At the PBEsol on r2SCAN+rVV10 geometries level, a Pca2_1 Hf0.5Zr0.5O2(111) ferroelectric capacitor with Ir(111) electrodes under short-circuit boundary conditions (6 cation planes thick, ordered alloy, fcc Ir strained to fit the film, abrupt single-domain model, polarization counted from cubic fluorite, with 1/2 O removed and 1/2 F added for each outermost cation at its top interface, polarized toward the top interface) (remark: not checked against measurements) shows a change in conduction band offset at the top electrode relative to the stoichiometric interface of -0.21 eV.